Simulation summary

- SrY₃Al₈ (R3m, No. 160): DFT-r2SCAN d_NN(Al–Al) 2.76 Å, minimum Y–Al interatomic distance 3.24 Å, minimum Sr–Al interatomic distance 3.29 Å
- CoRh₄Ga₅ (P4/mmm, No. 123): DFT-r2SCAN minimum Co–Ga interatomic distance 2.50 Å, minimum Rh–Ga interatomic distance 2.58 Å
- Sr4Ag2In (R-3m): DFT-r2SCAN minimum Sr–Ag interatomic distance 3.38 Å, minimum Sr–In interatomic distance 3.39 Å
- ScPd5Ga (P4/mmm): DFT-r2SCAN minimum Pd–Ga interatomic distance 2.51 Å, d_NN(Pd–Pd) 2.81 Å, minimum Sc–Pd interatomic distance 2.81 Å
- FrMnF4 (P4/n): r2SCAN+U minimum Mn–F interatomic distance 1.83 Å, minimum Fr–F interatomic distance 3.12 Å
- Cs₂AgAsSe₄ (P-1, No. 2): r2SCAN+rVV10 minimum As–Se interatomic distance 2.31 Å, minimum Ag–Se interatomic distance 2.57 Å, minimum Cs–Se interatomic distance 3.51 Å
- Ra₂HOAt (C2/m, No. 12): r2SCAN+rVV10 minimum Ra–O interatomic distance 2.60 Å, minimum Ra–H interatomic distance 2.65 Å, minimum Ra–At interatomic distance 3.84 Å
- K₂Pb₂SeS₂ (C2/m, No. 12): r2SCAN+rVV10 minimum Pb–S interatomic distance 2.64 Å, minimum Pb–Se interatomic distance 2.94 Å, minimum K–Se interatomic distance 3.19 Å
- Ni3GaTe2 (P63/mmc): r2SCAN+rVV10 minimum Ni–Ga interatomic distance 2.27 Å, minimum Ni–Te interatomic distance 2.50 Å
- Ba₅Bi₂ (C2/c, No. 15): r2SCAN+rVV10 minimum Ba–Bi interatomic distance 3.54 Å
- La₂Pd₄Al₃ (Cmce, No. 64): DFT-r2SCAN minimum Pd–Al interatomic distance 2.59 Å, minimum La–Pd interatomic distance 2.95 Å
- Na₂AlCrO₄ (P2/m, No. 10): r2SCAN+U minimum Al–O interatomic distance 1.93 Å, minimum Cr–O interatomic distance 2.00 Å, minimum Na–O interatomic distance 2.31 Å
- NiCoO₃ (P-1, No. 2): r2SCAN+U minimum Co–O interatomic distance 1.83 Å, minimum Ni–O interatomic distance 1.97 Å
- Mn₂P₂S₇ (C2, No. 5): DFT-r2SCAN minimum P–S interatomic distance 2.00 Å, minimum Mn–S interatomic distance 2.39 Å
- Zr₃FeZn (Fmmm, No. 69): DFT-r2SCAN d_NN(Zn–Zn) 2.32 Å, minimum Zr–Fe interatomic distance 2.62 Å
- HfZr₂In (P4/mmm, No. 123): DFT-r2SCAN d_NN(Hf–Hf) 3.16 Å, d_NN(In–In) 3.16 Å, d_NN(Zr–Zr) 3.16 Å
- La2MgCo (C2/m): DFT-r2SCAN minimum La–Co interatomic distance 2.68 Å, minimum Mg–Co interatomic distance 2.78 Å
- Cu3MnCr8Se16 (R3m): DFT-r2SCAN minimum Cu–Se interatomic distance 2.38 Å, minimum Mn–Se interatomic distance 2.45 Å, minimum Cr–Se interatomic distance 2.51 Å
- ScGaGe (Cmmm): DFT-r2SCAN d_NN(Ga–Ga) 2.81 Å, d_NN(Ge–Ge) 2.81 Å, minimum Sc–Ge interatomic distance 2.83 Å
- Sc₂MnSi₃ (P6₃/mmc, No. 194): DFT-r2SCAN minimum Mn–Si interatomic distance 2.48 Å, minimum Sc–Si interatomic distance 2.85 Å
- CaCu₄Al₈ (I4/mmm, No. 139): DFT-r2SCAN minimum Cu–Al interatomic distance 2.55 Å, d_NN(Al–Al) 2.67 Å, minimum Ca–Al interatomic distance 3.05 Å
- TaCrCo (Amm2): DFT-r2SCAN d_NN(Cr–Cr) 2.34 Å, d_NN(Co–Co) 2.35 Å, minimum Cr–Co interatomic distance 2.38 Å, minimum Ta–Co interatomic distance 2.79 Å
- Ta₄WRu₃ (I4/mmm, No. 139): DFT-r2SCAN minimum Ta–Ru interatomic distance 2.72 Å, minimum Ta–W interatomic distance 2.74 Å
- LaRu₂GaC (Cmcm, No. 63): DFT-r2SCAN minimum Ru–C interatomic distance 1.86 Å, minimum Ru–Ga interatomic distance 2.57 Å, minimum La–C interatomic distance 2.81 Å
- YHf₂Rh₃ (P4/mmm, No. 123): DFT-r2SCAN minimum Hf–Rh interatomic distance 2.72 Å, minimum Y–Rh interatomic distance 3.10 Å
- TaNbAu2 (Pmma): DFT-r2SCAN minimum Ta–Au interatomic distance 2.83 Å, minimum Nb–Au interatomic distance 2.84 Å
- Sn2TeI2 (R-3m): r2SCAN+rVV10 minimum Sn–Te interatomic distance 3.17 Å, minimum Sn–I interatomic distance 3.19 Å
- RbNaIn₄ (P6/mmm, No. 191): DFT-r2SCAN d_NN(In–In) 2.91 Å, minimum Na–In interatomic distance 3.35 Å, minimum Rb–In interatomic distance 3.98 Å
- VFe₆Al₅ (P2/m, No. 10): DFT-r2SCAN minimum Fe–Al interatomic distance 2.44 Å, minimum V–Fe interatomic distance 2.49 Å
- PmCl₂F (R3m, No. 160): r2SCAN+rVV10 minimum Pm–F interatomic distance 2.32 Å, minimum Pm–Cl interatomic distance 2.92 Å
- Sc₅Ga₂Al (I4/mcm, No. 140): DFT-r2SCAN d_NN(Ga–Ga) 2.60 Å, minimum Sc–Ga interatomic distance 2.84 Å, minimum Sc–Al interatomic distance 3.02 Å
- Hf₆AuSb₂ (P-62m, No. 189): DFT-r2SCAN minimum Hf–Au interatomic distance 2.71 Å, minimum Hf–Sb interatomic distance 2.93 Å